Computed values

Compound & Symmetry & Functional & Volume [Å³ per atom] \\
\hline
V-Al compound VAl$_2$ & P6/mmm & LDA & 14.0 \\